Calculations on MnAg₂K₃Br₉ (#164) with r²SCAN+U+rVV10 yield an electrons per atom (filled shells, Br 4p) of 5.6 and a band centre from the Fermi level (filled shells, Br 4p) of -2.18 eV.
With r2SCAN meta-GGA, we obtain for Pd₁₂La₄Ge (#229) an electrons per atom (filled shells, La 5d) of 2.0, a band centre from the Fermi level (filled shells, La 5d) of -3.36 eV, an electrons per atom (filled shells, La 4f) of 0.2, a band centre from the Fermi level (filled shells, La 4f) of -2.88 eV, an electrons per atom (filled shells, Pd 4d) of 9.3 and a band centre from the Fermi level (filled shells, Pd 4d) of -3.29 eV.